DFT results

ordered AlSb0.75As0.25 (space group P-43m, no. 215), sulfur substituting for antimony (S_Sb), chemically ordered alloy by DD-RSH-CAM (remark: a charge may not be stable; a further charge may be stable; this method missed its lab check) → highest stable charge 1 e, lowest stable charge -1 e
bare Co(0001), reaction Cl* + SiH3* → SiH3Cl (ligand's removal by a reducing agent's fragment; following SiH3Cl → SiH3* + Cl*; the grafted Si is bonded to three Co of the surface), 0.84 nm² cell by r2SCAN+rVV10 (remark: not checked against measurements) → reaction energy (to the separated products) 2.59 eV
OH-terminated α-Al2O3(0001) with terminal and bridging OH densities of 5.1 and 5.1 nm⁻², respectively, Cl atom (in BCl2; bonded to B; one of 2 alike) of reacted BCl3 (split into BCl2 (on O) and Cl (on Al)), at a coverage of 0.73/nm² by PBEsol ΔSCF on r2SCAN+rVV10 geometries (remark: its lab check passed, but had no case like this; other products may be lower) → core-level Cl 2p3/2 binding energy (from the vacuum level of the adsorbate-free surface, calibrated to one measured line) 204.83 eV
a shorted capacitor of polar (Pca21) ZrO2 (001) on Ti-ended TiN(111) and under Mo(110), 8 cation planes thick, rock-salt TiN and bcc Mo strained to fit the film, abrupt single-domain model, polarization counted from cubic fluorite, at the bottom electrode by LDA on r2SCAN+rVV10 geometries (remark: the same calculation in r2SCAN+rVV10 missed its lab check; a band edge is near the Fermi level in r2SCAN+rVV10, so carriers may spill into the film; electrons in the film probably pin an interface's barrier; includes any change in the interface's bonding) → change in the electron barrier on polarization switching (pointing away from the electrode minus toward it) 0.51 eV
surface reaction NH3(ads) → NH2(ads) + H(ads) on Rh(211) precovered with 1.7 ethylcyclopentadienyl groups per nm², surface cell area 1.78 nm² by r2SCAN+rVV10//rev-vdW-DF2 (remark: not checked against measurements; the slab's lower magnetic state isn't used) → reaction energy (each species adsorbed separately) -0.51 eV
hydroxylated anatase TiO2(001), with 4.7 terminal OH per nm², surface O atom (bonded to Ti, and to Zr of the adsorbate; accepting an H bond from O; 0.1 Å above the adsorbate-free surface's top heavy atom) beside reacted ZrCp(NMe2)3 (turned into C11H24N3Zr (with H from the slab, on O)), coverage 0.78 per nm² by r2SCAN ΔSCF on r2SCAN+rVV10 geometries (remark: its lab check passed, but had no case like this; the real surface's full reconstruction is left out; other products may be lower) → core-level O 1s binding energy (from the vacuum level of the adsorbate-free surface, calibrated to one measured line) 535.18 eV, core-level O 1s binding-energy shift (relative to the substrate's own line) -0.47 eV, initial-state part of the O 1s shift (relative to the substrate's own line) -0.66 eV, final-state (screening) part of the O 1s shift (relative to the substrate's own line) 0.19 eV
InGaZnO4 (space group P2/m, no. 10), hafnium–vacancy complex (Hf_In–V_Ga), ordered cations, on the In site with 6 O neighbours (mean 2.19 Å), spin 0 μB at q = +2 and 1 μB at q = +1, metastable configuration at q = +2 and +1 by hybrid DFT (HSE06) (remark: the same atoms are lower as another defect; the spin is unsure; may be a broken-symmetry spin state; the carrier changes its orbital on the way; such barriers missed their lab check, and real ones can be far lower) → Marcus capture barrier (hole capture at charge +1) 0.03 eV
ordered Mg0.5Zn0.5O (space group Pmc21, no. 26), interstitial phosphorus atom (P_i), chemically ordered alloy by DFT (r2SCAN) (remark: this charge state isn't settled) → distance from the P atom to its nearest neighbour, O (charge +5) 1.53 Å, distance from the P atom to its nearest neighbour, O (charge +3) 1.58 Å, distance from the P atom to its nearest neighbour, O (charge +1) 1.58 Å, distance from the P atom to its nearest neighbour, O (charge 0) 1.58 Å, distance from the P atom to its nearest neighbour, O (charge -1) 1.71 Å
Si0.5Ge0.5(100)-(2×1), with one Cl on each dimer atom, etch step (*Si)GeCl3 + Cl2(g) → *SiCl + GeCl4(g) (Cl2 breaking the last Ge-Si back bond; once the site has reacted with 2 Cl2), at the Ge that starts bonded to Cl at 2.18, Cl at 2.18, Cl at 2.19, Cl at 2.77 and Si at 2.53 Å, whose 2.53 Å bond breaks, 1.22 nm² cell by r2SCAN+rVV10 (remark: includes the strain of a crowded layer; may include the relief of strain in an etched pit; one random arrangement of the alloy) → change in the cell's outward dipole (after the step, with any gaseous product gone, from the surface before the step) 0.16 e Å
reaction Ti(CH3)2Cp2* → Ti(CH3)Cp2* + CH3* on Si-terminated C54-TiSi2(111) precovered with 7.7 CH3 per nm², surface cell area 1.82 nm² by harmonic transition-state theory on RPBE//rev-vdW-DF2 (remark: the surface itself rearranges; may be too fast, as any rise to the separated fragments isn't counted; the reactant is unbound in this method, so this means little) → log10 of the forward rate constant in s⁻¹ (200 °C) -5.0, log10 of the forward rate constant in s⁻¹ (300 °C) -2.0, log10 of the forward rate constant in s⁻¹ (400 °C) 0.1
diamond (C), beryllium-vacancy complex (Be_C–V_C), total spin moment of 1 μB in the +1 charge state and 0 μB in the 0 charge state by hybrid DFT (HSE06) (remark: such values missed their lab check) → emission width at 0 K (electron capture at charge +1) 0.25 eV
m-HfO2, titanium–zirconium complex (Ti_Hf–Zr_Hf), charge state +1, total spin 1/2, approximate point group C1 by DD-PBE0 on HSE06 geometries → net spin on all the Hf atoms -0.02 electrons, net spin on all the O atoms 1.06 electrons, net spin on all the Ti atoms -0.04 electrons, net spin on all the Zr atoms -0.01 electrons
bare monoclinic WO3(001), reaction AlMe3 → AlMe2* + Me* (dissociative adsorption), 1.08 nm² cell by r2SCAN+rVV10 → length of the new Al-O bond in the product 1.95 Å, length of the new C-W bond in the product 2.24 Å
ordered Mg0.75Cd0.25Te (space group P-43m, no. 215), tantalum substituting for cadmium (Ta_Cd), chemically ordered alloy by r2SCAN+rVV10 with HSE06 band edges (remark: spin-orbit coupling matters here, and is left out; less sure for a partly filled d or f shell; a charge may not be stable; an unsure finite-size correction; the host's gap may be too narrow) → transition level above valence band (+3/+2) 0.23 eV, transition level below conduction band (+3/+2) 2.53 eV
amorphous gallium zinc oxide with an atomic Ga:Zn ratio of 1:1, O atom (bonded to 3 Ga; 2.89 Å from the defect) at an O vacancy holding one H (charge +1; as H on metal; the missing O was bonded to 2 Ga and 1 Zn; nearest metals Ga at 1.8 Å, Zn at 2.0 Å, Ga at 2.8 Å, Ga at 3.5 Å and Ga at 3.6 Å) by LAK on r2SCAN geometries (remark: such values missed their lab check; a learned potential made the glass) → quadrupole coupling C_Q of ¹⁷O 4.94 MHz
amorphous Ga-Zn oxide (Ga:Zn = 5:1), O atom (neighbours Ga at 1.80 Å (which has 3 O), Ga at 1.90 Å (4 O), Ga at 1.92 Å (5 O); 2.82 Å from the defect) at an O vacancy holding one H (charge +1; as H on metal; the missing O was bonded to 3 Ga; nearest metals Ga at 1.7 Å, Ga at 1.8 Å, Ga at 2.6 Å, Ga at 3.3 Å and Ga at 3.4 Å) by HSE06 on r2SCAN geometries (remark: such values missed their lab check; a learned potential made the glass; includes a lasting rearrangement of the glass) → quadrupole coupling C_Q of ¹⁷O 4.33 MHz, field-gradient asymmetry η 0.43